[DFT (r2SCAN)] YMoN₂ (Pnma), bromine dissolved at low concentration: solution energy of Br on the N site = 2.79 eV, solution energy of Br on the N site at saturation = 4.87 eV, relaxation volume of Br on the N site = 16.0 Å3